Simulation summary

Compound & Case & Theory & Remark & Result \\
\hline
H-terminated Si(100)-(2×1) (one H per dimer atom) & Mo atom (bonded to O and 4 Cl) of intact adsorbed MoOCl4, adsorption density 0.85 nm⁻² & HSE06 ΔSCF on r²SCAN+rVV10 geometries & not checked against measurements; partly dissociated, with a bond stretched by over 18%; at best metastable, as a reacted form is lower; a bond of the surface opens; less sure, as electrons probably drifted into a level that the hole pulls down; about the mean of a spin-split line; less sure for a transition metal in a compound & E$_{B}$(Mo 3d5/2) − E$_{B}$(Mo 3d5/2 of gaseous MoOCl$_{4}$, site bonded to O and 4 Cl) -5.00 eV \\
Mo(110) with one threefold-site O atom per two top-layer Mo atoms (2×1 periodicity) & Mo atom (in ClMoO2; bonded to 2 O and Cl, and to O and Mo of the surface) of the adsorbed product of the step MoO2Cl2 → MoO2Cl* + Cl*, adsorption density 0.89 nm⁻² & RPBE ΔSCF on r²SCAN+rVV10 geometries & not checked against measurements; the product may have lower forms; less sure for a transition metal in a compound & work-function-corrected Mo 3d5/2 BE shift (adsorbate-free surface Φ added) relative to Mo coordinated by 2 O and 2 Cl in gas-phase MoO$_{2}$Cl$_{2}$ -4.86 eV \\